First-principles data

r2SCAN gives a dilute Ta solute in rock-salt YAs (Fm-3m) (remark: it replaces Y) a solution energy E_sol at solute saturation of 1.24 eV and a volume change ΔV of -20.3 Å³ per solute atom.
r2SCAN gives a dilute solid solution of vanadium in ScHf4N5 (scandium hafnium nitride) (I4/m, no. 87) (remark: it replaces Hf) a solution energy E_sol at solute saturation of 0.03 eV, a volume change ΔV of -3.2 Å³ per solute atom and an impurity moment μ_imp of 1.8 μB.
r2SCAN predicts that a dilute Hf solute in Ti5Si3 (P63/mcm) (remark: it replaces Ti) has a solution energy E_sol at solute saturation of 0.07 eV and a volume change ΔV of 4.1 Å³ per solute atom.
r2SCAN gives a dilute solid solution of copper in D019 Mn3Ge (remark: it replaces Ge) a solution energy E_sol at solute saturation of 0.41 eV and a volume change ΔV of 3.7 Å³ per solute atom.
r2SCAN predicts that a dilute solid solution of silicon in Ru2B3 (ruthenium boride) (P6_3/mmc, no. 194) (remark: it replaces B) has a solution energy E_sol at solute saturation of 1.48 eV and a volume change ΔV of 8.0 Å³ per solute atom.
r2SCAN predicts that a dilute solid solution of iron in hexagonal magnesium diboride (remark: it replaces Mg) has a solution energy E_sol at solute saturation of 0.85 eV, a volume change ΔV of -4.9 Å³ per solute atom and an impurity moment μ_imp of 3.0 μB.
r2SCAN gives a dilute solid solution of tin in Zr4CuP (zirconium copper phosphide) (P4/mcc, no. 124) (remark: it replaces Cu) a solution energy E_sol at solute saturation of 0.36 eV and a volume change ΔV of 11.2 Å³ per solute atom.
r2SCAN gives a dilute solid solution of iridium in orthorhombic Al6Mn (remark: it replaces Mn) a solution energy E_sol at solute saturation of 0.04 eV and a volume change ΔV of -0.6 Å³ per solute atom.
r2SCAN gives a dilute solid solution of palladium in β1-trinickel silicide (remark: it replaces Ni) a solution energy E_sol at solute saturation of 0.75 eV and a volume change ΔV of 5.5 Å³ per solute atom.
r2SCAN gives a dilute solid solution of scandium in AlB2-type yttrium disilicide (remark: it replaces Y) a solution energy E_sol at solute saturation of 0.50 eV and a volume change ΔV of -5.8 Å³ per solute atom.
r2SCAN gives a dilute solid solution of manganese in famatinite Cu3SbS4 (remark: it replaces Sb) a solution energy E_sol at solute saturation of 0.10 eV, a volume change ΔV of -12.1 Å³ per solute atom and an impurity moment μ_imp of 3.7 μB.
r2SCAN predicts that a dilute solid solution of ruthenium in Co3Ga2Ge (cobalt gallium germanide) (Cmmm, no. 65) (remark: it replaces Co) has a solution energy E_sol at solute saturation of 0.34 eV, a volume change ΔV of 4.2 Å³ per solute atom and an impurity moment μ_imp of -0.2 μB.
r2SCAN predicts that a dilute solid solution of hafnium in Bi2Ir2O7 (bismuth iridate) (Fd-3m, no. 227) (remark: it replaces Ir) has a solution energy E_sol at solute saturation of 0.90 eV and a volume change ΔV of 7.4 Å³ per solute atom.
r2SCAN predicts that a dilute O dopant on a N site (ON) in AlTi7N8 (aluminum titanium nitride) (Fm-3m, no. 225) has a solution energy E_sol at solute saturation of 0.68 eV and a volume change ΔV of 0.8 Å³ per solute atom.
r2SCAN gives a dilute Sr dopant on a Ta site (SrTa) in α-tantalum hemicarbide a solution energy E_sol at solute saturation of 5.17 eV and a volume change ΔV of 9.7 Å³ per solute atom.
r2SCAN predicts that a dilute solid solution of silicon in Y2BiO2 (yttrium bismuth oxide) (I4/mmm, no. 139) (remark: it replaces Bi) has a solution energy E_sol at solute saturation of 1.18 eV and a volume change ΔV of -4.7 Å³ per solute atom.
r2SCAN gives a dilute Al solute in Cu3Sn (P63/mmc) (remark: it replaces Sn) a solution energy E_sol at solute saturation of 0.12 eV and a volume change ΔV of -7.2 Å³ per solute atom.
r2SCAN predicts that a dilute solid solution of hafnium in MAX-phase chromium aluminum carbide (remark: it replaces Cr) has a solution energy E_sol at solute saturation of 1.89 eV and a volume change ΔV of 8.9 Å³ per solute atom.
r2SCAN gives a dilute solid solution of tin in SrMo6S8 (strontium molybdenum sulfide) (R-3, no. 148) (remark: it replaces Sr) a solution energy E_sol at solute saturation of 0.46 eV and a volume change ΔV of -3.7 Å³ per solute atom.
r2SCAN predicts that a dilute solid solution of ruthenium in D022 titanium trialuminide (remark: it replaces Ti) has a solution energy E_sol at solute saturation of 0.69 eV and a volume change ΔV of -7.1 Å³ per solute atom.
r2SCAN gives a dilute B dopant on an O site (BO) in Ti2AlO (titanium aluminum oxide) (P6_3/mmc, no. 194) a solution energy E_sol at solute saturation of 0.46 eV and a volume change ΔV of 7.5 Å³ per solute atom.
r2SCAN gives a dilute solid solution of tin in C14 Laves phase Fe2Ti (P6_3/mmc, no. 194) (remark: it replaces Ti) a solution energy E_sol at solute saturation of 0.13 eV and a volume change ΔV of 3.6 Å³ per solute atom.
r2SCAN gives a dilute solid solution of manganese in Sc-Co-Ga compound Sc3CoGa5 (P-62m, no. 189) (remark: it replaces Co) a solution energy E_sol at solute saturation of -0.02 eV, a volume change ΔV of 6.3 Å³ per solute atom and an impurity moment μ_imp of 3.3 μB.
r2SCAN gives a dilute solid solution of rhodium in orthorhombic nickel germanide (remark: it replaces Ni) a solution energy E_sol at solute saturation of 0.00 eV and a volume change ΔV of 3.8 Å³ per solute atom.
r2SCAN gives a dilute solid solution of tantalum in CuAu-type PtNi (remark: it replaces Ni) a solution energy E_sol at solute saturation of 0.17 eV, a volume change ΔV of 7.2 Å³ per solute atom and an impurity moment μ_imp of -0.1 μB.
r2SCAN gives a dilute Al solute in Sc3S4 (C2/m) (remark: it replaces Sc) a solution energy E_sol at solute saturation of 0.62 eV and a volume change ΔV of -4.2 Å³ per solute atom.
r2SCAN gives a dilute C dopant on a N site (CN) in δ-niobium nitride a solution energy E_sol at solute saturation of -0.32 eV and a volume change ΔV of 1.3 Å³ per solute atom.
r2SCAN gives a dilute Se solute in Hf3Zn3N (Fd-3m) (remark: it replaces Zn) a solution energy E_sol at solute saturation of 1.94 eV and a volume change ΔV of 6.1 Å³ per solute atom.
r2SCAN predicts that a dilute solid solution of aluminum in YMoC2 (yttrium molybdenum carbide) (Pnma, no. 62) (remark: it replaces Mo) has a solution energy E_sol at solute saturation of 1.59 eV and a volume change ΔV of 0.6 Å³ per solute atom.
r2SCAN predicts that a dilute solid solution of aluminum in Ti3NbN4 (titanium niobium nitride) (Pm-3m, no. 221) (remark: it replaces Nb) has a solution energy E_sol at solute saturation of 0.34 eV and a volume change ΔV of -5.2 Å³ per solute atom.
r2SCAN predicts that a dilute Co solute in Ru3IrO8 (Immm) (remark: it replaces Ru) has a solution energy E_sol at solute saturation of 0.44 eV and a volume change ΔV of -5.7 Å³ per solute atom.
r²SCAN+rVV10 gives a dilute solid solution of chromium in monoclinic molybdenum ditelluride (remark: it replaces Mo) a solution energy E_sol at solute saturation of 0.76 eV, a volume change ΔV of 1.3 Å³ per solute atom and an impurity moment μ_imp of 2.6 μB.